Calculated properties

crystal, symmetry, system, functional, result
HfTiAg, No. 129, -, vdW-DF-cx, density of states within about 0.2 eV of the Fermi level 0.505 states/eV per atom
YZrLi2, No. 225, lattice fixed to that of YZrZn2, PBEsol, "density of states within about 0.2 eV of the Fermi level 1.327 states/eV per atom; Drude plasma energy (mean over directions) 3.832 eV; resistivity times mean free path, ρλ (mean over directions) 10.70 10⁻¹⁶ Ω m²"